Simulation summary

c-Si, Te_Si-B_Si associate, lowest-energy configuration for each charge state by HSE => transition level above the valence band top at a hydrostatic volume change of -1.5% (+1/0) 1.030 eV, transition level above the valence band top at a hydrostatic volume change of +1.5% (+1/0) 1.054 eV, transition level above the valence band top at -1% strain under uniaxial stress along [110] in the most favourable orientation (+1/0) 0.956 eV, transition level above the valence band top at +1% strain under uniaxial stress along [110] in the most favourable orientation (+1/0) 0.993 eV
4H-SiC, N_C-F_C associate, lowest-energy configuration for each charge state by HSE (remark: not checked against measurements) => transition level above the valence band top at a hydrostatic volume change of -1.5% (0/-1) 3.082 eV, transition level above the valence band top at a hydrostatic volume change of +1.5% (0/-1) 3.050 eV, transition level above the valence band top at +2% biaxial strain in the (001) plane (0/-1) 2.752 eV, transition level above the valence band top at +1% strain under uniaxial stress along [100] in the most favourable orientation (0/-1) 3.021 eV
monoclinic HfO2 (P21/c), C on O's site next to Si on Hf's site, in its lowest form at each charge by HSE (remark: the supercell may bias an open shell's anisotropy; not checked against measurements) => transition level above the valence band top at a hydrostatic volume change of -1.5% (+3/+2) 2.622 eV, transition level above the valence band top at a hydrostatic volume change of +1.5% (+3/+2) 2.738 eV, transition level above the valence band top at -2% biaxial strain in the (001) plane (+3/+2) 2.698 eV, transition level above the valence band top at +2% biaxial strain in the (001) plane (+3/+2) 2.694 eV, transition level above the valence band top at -1% strain under uniaxial stress along [100] (+3/+2) 2.704 eV, transition level above the valence band top at +1% strain under uniaxial stress along [100] (+3/+2) 2.644 eV
alpha-quartz SiO2 (No. 154), H_i-F_i associate, lowest-energy configuration for each charge state by HSE (remark: the supercell may bias an open shell's anisotropy; not checked against measurements) => transition level above the valence band top at a hydrostatic volume change of -1.5% (+1/0) 0.027 eV, transition level above the valence band top at -2% biaxial strain in the (001) plane (+1/0) 0.246 eV, transition level above the valence band top at -1% strain under uniaxial stress along [100] in the most favourable orientation (+1/0) 0.011 eV